crystal & symmetry & method & mean free path of electrons at 300 K in r2SCAN [nm] \\
\hline
MgCuGe & P4/nmm & phonons alone in r2SCAN, at 300 K & 14.7 \\